{"compound": "hexagonal La₂O₃", "space_group": "P3̄m1", "system": "pair made of zirconium on the lanthanum site and a hydrogen interstitial defect, charge +1, spin 1/2, about C1 symmetry, nucleus: La with 7 O at 2.34 to 2.84 Å, 4.78 Å from the atom with the most spin", "method": "PBEsol on HSE06 geometries", "remark": "hardly checked against measurements for such a metal; this charge is never the stable one; the isotropic part lacks core polarization", "isotropic hyperfine constant a_iso of ¹³⁹La [MHz]": 51.6, "¹³⁹La dipolar hyperfine term A_dip (A∥ = A_iso + 2A_dip) [MHz]": -0.76}
{"compound": "ferroelectric orthorhombic HfO₂", "system": "lanthanum on the hafnium site, charge +1, spin 1, about C1 symmetry, nucleus: La with 8 O at 2.28 to 3.03 Å, part of the defect, 4.7 Å from the atom with the most spin", "method": "DD-PBE0 on HSE06 geometries", "remark": "a lower, rearranged state exists; the defect's images may have set the spin's place; the electron may be partly the host's own; the isotropic part lacks core polarization", "isotropic hyperfine constant a_iso of ¹³⁹La [MHz]": 67.3, "¹³⁹La dipolar hyperfine term A_dip (A∥ = A_iso + 2A_dip) [MHz]": 22.3}